{"formula": "(21-31) FeCo6 surface", "sg": "R-3", "xc": "r2SCAN", "workfunction [eV]": 5.1}
{"formula": "(131) MgPtZn surface", "sg": "Cmcm", "xc": "r2SCAN", "workfunction [eV]": 4.2}
{"formula": "(010) η2-CuAl surface", "xc": "r2SCAN", "workfunction [eV]": 4.7}
{"formula": "(010) SrMg2Pd surface", "sg": "Cmcm", "xc": "r2SCAN", "workfunction [eV]": 2.5}
{"formula": "(11-20) HfTiAl surface", "sg": "P-3m1", "xc": "r2SCAN", "workfunction [eV]": 4.4}
{"formula": "(010) Y2OsC2 surface", "sg": "Pnma", "xc": "r2SCAN", "workfunction [eV]": 3.5}
{"formula": "(130) Hf3InN surface", "sg": "Cmcm", "xc": "PBEsol", "workfunction [eV]": 4.0}
{"formula": "(010) Fe2CoSn3 surface", "sg": "Cmmm", "xc": "r2SCAN", "workfunction [eV]": 4.3}
{"formula": "(210) B20 TcSi surface", "xc": "r2SCAN", "workfunction [eV]": 4.4}
{"formula": "(001) Mn4Pt10ZnGe surface", "sg": "P2/m", "xc": "r2SCAN", "workfunction [eV]": 5.0}
{"formula": "(10-13) Pt2B surface", "sg": "P6_3/mmc", "xc": "r2SCAN", "workfunction [eV]": 5.2}
{"formula": "(11-24) DyZnGa surface", "sg": "P6_3/mmc", "xc": "r2SCAN", "workfunction [eV]": 3.7}
{"formula": "Ca2LaSnN", "sg": "P4/mmm", "case": "(101) surface", "xc": "r²SCAN+rVV10", "workfunction [eV]": 2.0}
{"formula": "(321) Nb5Si3 surface", "sg": "I4/mcm", "xc": "r2SCAN", "workfunction [eV]": 4.1}
{"formula": "La6PtAg5", "sg": "Cmmm", "case": "(100) surface", "xc": "r2SCAN", "workfunction [eV]": 3.0}
{"formula": "(11-22) Nb5CuSn3 surface", "sg": "P6_3/mcm", "xc": "r²SCAN+rVV10", "workfunction [eV]": 4.3}
{"formula": "Tc5Si3", "sg": "I4/mcm", "case": "(001) surface", "xc": "r2SCAN", "workfunction [eV]": 4.5}
{"formula": "Nb5In", "sg": "C2/m", "case": "(21-1) surface", "xc": "r2SCAN", "workfunction [eV]": 3.6}
{"formula": "(01-12) Ni2V4O9 surface", "sg": "P-3c1", "xc": "r²SCAN+rVV10", "workfunction [eV]": 4.4}
{"formula": "(10-1) Zr4Ta2C5 surface", "sg": "C2/m", "xc": "r2SCAN", "workfunction [eV]": 3.5}
{"formula": "(113) BaCuTe2 surface", "sg": "P4/nmm", "xc": "r²SCAN+rVV10", "workfunction [eV]": 4.6}
{"formula": "(10-10) Sr2PdSn6 surface", "sg": "P-3m1", "xc": "r2SCAN", "workfunction [eV]": 3.2}
{"formula": "(011) Ba6Pd surface", "sg": "Pnma", "xc": "r2SCAN", "workfunction [eV]": 2.3}
{"formula": "YPtZn", "sg": "Pnma", "case": "(100) surface", "xc": "r2SCAN", "workfunction [eV]": 2.9}